We ran DFT-r2SCAN on the 24 Ga atoms in amorphous In-Ga oxide (In:Ga = 2:1) (defect-free, quenched sample 5) (remark: not checked against measurements; a learned potential made the glass) and found that its mean initial-state Ga 1s BE shift of the 10 atoms with 4 O nearest neighbors (vs. the overall Ga mean) is 0.15 eV and its mean initial-state Ga 1s BE shift of the 13 atoms with 5 O nearest neighbors (vs. the overall Ga mean) is -0.08 eV.